Compound	Symmetry	System	Method	Surface energy [J/m2]
monoclinic K2CaBr4	C2/m	(100) surface plane, 12.2 Å thick	DFT (PBEsol)	0.1